GW (G₀W₀@PBE) run on LiInPCl (R3m), at 8 GPa finished: calculated minimum direct energy gap = 2.010 eV
MACE-MPA-0 (machine-learned potential) run on orthorhombic BaPt3O6 (Cmmm) finished: formation enthalpy = -1.07 eV atom⁻¹
TPSS run on monoclinic NaO3Cl (P21/m) finished: electron effective mass = 2.40 mₑ
PBE+D3(BJ) run on VSnS4 (P3m1) finished: unit-cell edge length a = 3.473 angstrom, c-axis length = 11.40 angstrom, volumetric mass density = 4.153 g cm⁻³, mean distance to the closest neighbouring atom = 2.470 angstrom, shortest center-to-vertex distance in the Sn coordination polyhedron = 2.529 angstrom, first-shell Sn bond distance (max.) = 2.531 angstrom
DFT-PBEsol run on tetragonal Mn2Fe2PdNi3 (P4mm), ε_[001] = +0.75%, uniaxial finished: average Poisson strain = -0.345 %
PBE+D3(BJ) run on hexagonal ordered W0.5Mo0.5SSe (P-6m2), -4.5% (0001) biaxial strain finished: static relative permittivity = 13.8
DFT-PBE run on rhombohedral Li7TaO6 (R3), +1% (0001) biaxial strain finished: unit-cell edge length a = 5.628 angstrom, c-axis length = 14.61 angstrom, volumetric mass density = 4.045 g cm⁻³, mean distance to the closest neighbouring atom = 1.950 angstrom, shortest center-to-vertex distance in the Ta coordination polyhedron = 1.999 angstrom, first-shell Ta bond distance (max.) = 2.052 angstrom
DFT-PBE run on trigonal Ga3Al3N5P (P3m1) finished: atomic volume = 12.5 Å³ per atom
DFT (LDA) run on trigonal Ge2SbScTe5 (P3m1), +1.2% (0001) biaxial strain finished: strain energy = 2.277 meV per atom, average of the two in-plane principal stresses (tension taken as positive) = 1.082 GPa
HSE03 run on tetragonal YPS4 (I-4) finished: calculated minimum direct energy gap = 2.790 eV
PET-OMat-S (machine-learned potential) run on monoclinic IrPt2NiSi4 (Pm), (001) in-plane biaxial strain of -4.5%, no out-of-plane cell relaxation finished: strain energy = 89.74 meV per atom, average of the two in-plane principal stresses (tension taken as positive) = -24.85 GPa
PBE+D3(BJ) run on trigonal AlTiO3 (P3m1) (remark: without LO-TO splitting) finished: ω_max(Γ) = 766 1/cm
Tersoff (force field) run on cubic Si5C3 (P-43m), +3% (001) biaxial strain finished: strain energy = 23.34 meV per atom, average of the two in-plane principal stresses (tension taken as positive) = 9.068 GPa
DFT-r2SCAN run on Ga7Te10 (R32), +1.2% uniaxial strain along [1-100] finished: strain energy = 0.417 meV per atom, σ (uniaxial, tension positive) = 0.377 GPa
PET-OMAD-S (machine-learned potential) run on rhombohedral ZrTa4C5 (R-3m), -1.5% (0001) biaxial strain finished: strain energy = 7.349 meV per atom, average of the two in-plane principal stresses (tension taken as positive) = -7.086 GPa
DFT (LDA) run on RuAl5 (Amm2) finished: D(E) averaged from about 0.2 eV below to about 0.2 eV above E_F = 0.377 states/eV per atom